First-principles data

When a Cl atom (bonded to Ti, and to 2 Hf of the surface) of intact adsorbed TiCl4 on bare monoclinic HfO2(001) (coverage 0.95 per nm²) is calculated with PBEsol ΔSCF on r²SCAN+rVV10 geometries (remark: not checked against measurements; the surface is metastable, as it has a lower form; at best metastable, as a reacted form is lower), the Cl 2p3/2 binding energy shift relative to Cl bonded to Ti in gas-phase TiCl4 is -1.12 eV.